Computed values

NdGa (Cmcm), -2% biaxial strain in the (010) plane | PBE | net magnetization 1.9 μ_B/atom
VTa₂NbO₈ (Pmmm, no. 47) | LDA | density of states N(E) averaged over approximately E_F ± 0.4 eV 0.511 states/eV per atom | spin polarization near E_F 37.42 % | maximum site-projected spin moment 1.733 μ_B
Zn₄SeTe₃ (P3m1, no. 156) | RPBE | E_form -0.4 eV atom⁻¹
ZnSiCl₆, free-standing 2D crystal | HSE06@PBE | calculated bandgap energy 5.4 eV